Calculated properties

amorphous-phase InGaZnO4, O atom (bonded to 3 In and 1 Zn; 2.67 Å from the defect) at interstitial H (charge +1; as a hydroxyl; nearest metals Zn at 2.2 Å, In at 2.5 Å, In at 2.6 Å, Ga at 2.6 Å and In at 2.7 Å) | r²SCAN (remark: not checked against measurements; a learned potential made the glass; without the cell's charged background, about 0.2 eV higher per unit of positive charge; with the core hole its sign may differ) | O 1s XPS binding energy shift (initial-state approximation) referenced to the mean of all O sites in the defect-free film 0.23 eV | initial-state chemical shift of the O 1s XPS binding energy from the same atom's defect-free value 0.12 eV